Calculated properties

## α-cristobalite SiO$_2$(101) slab bearing 4.9 single silanols (≡Si-OH) per square nanometer of surface, band of the bend of CH bonded to two C and Hf (the 2nd highest in wavenumber of 5 such; 2 modes per cell) at the reacting site after the step O-Hf(C5H5)2Cl* + H2O → O-Hf(C5H5)2(OH)* + HCl (earlier: HfCp2Cl2 binds at O-H and loses Cl as HCl), computational cell 1.6 nm² in area
rev-vdW-DF2 results
remark: not checked against measurements; the product may have lower forms
IR band intensity per simulation cell (electric field along the surface normal): 0.1 km/mol